Computed values

When RaTe2 (space group C2/c) is calculated with r2SCAN, the avg. 1NN shell distance (Te site) is 2.829 angstrom.

When BaSrBi2O2Te3 (space group No. 8) is calculated with HSE06, the avg. 1NN shell distance (Te site) is 3.368 angstrom.